First-principles data

We ran r2SCAN molecular dynamics on the recoil ejection of Si(NH3) from the surface of β-Si3N4(0001) with surface densities of 6.0 nm⁻² NH2 and 6.0 nm⁻² NH, further modified by 0.7 nm⁻² of added HCl (kick along the outward normal to the group Si(NH3) as a whole, which has 3 Si-N bonds to the surface and whose Si lies 2.70 Å below the highest atom, 1.50 nm² cell at 0 K, one trajectory after a recoil of 33.18 eV) and found that its ejection angle from the surface normal as the Si clears the surface is 21 deg, its lateral translational energy of Si upon detachment from the surface is 0.28 eV, its slab kinetic energy as the Si atom clears the surface is 2.74 eV and its maximum displacement magnitude among slab atoms when the Si recoil has just cleared the surface is 0.90 Å.
We ran r2SCAN molecular dynamics on the recoil ejection of Si(OH)2 from the surface of (0001) surface of α-quartz SiO2, originally bare and siloxane-terminated, then dosed with 4.9 HF per nm² (kick along the outward normal to the group Si(OH)2 as a whole, which has 2 Si-O bonds to the surface and whose Si lies 1.32 Å below the highest atom, 1.44 nm² cell at 0 K, one trajectory after a recoil of 19.47 eV) and found that its ejection angle from the surface normal as the SiO(OH)2 clears the surface is 43 deg, its E_trans,∥(SiO(OH)2) on clearing the surface is 0.84 eV, its internal kinetic energy of SiO(OH)2 at the moment of escape is 1.34 eV, its slab KE as the SiO(OH)2 fragment clears the surface is 3.21 eV and its maximum displacement magnitude among slab atoms when the SiO(OH)2 has just cleared the surface is 2.35 Å.